Simulation summary

Q: What does LDA give for HfSi2N4 (Pm) (remark: doubtful: it includes the strain energy of another functional's geometry)?
A: The ΔH_f is -1.36 eV atom⁻¹.

Task: estimate the PBEsol result for the Ga(Al) defect in B3 aluminum phosphide (site fraction 1/16).
Answer: a 5.469 Å, ⟨d⟩ from the doped site to its 4 NNs 2.363 Å and change in average atomic volume -0.102 %

Task: estimate the PET-OMat-S+D3(BJ) (machine-learned potential) result for Cd2HgSeTe2 (P3m1) (remark: without LO-TO splitting).
Answer: highest phonon wavenumber at q = 0 (without LO–TO splitting) 179 1/cm

Task: estimate the CHGNet 0.3.0 (machine-learned potential) result for the (110) facet of tin disulfide (I-42d) (slab thickness = 5.7 Å).
Answer: surface energy 0.09 J m⁻²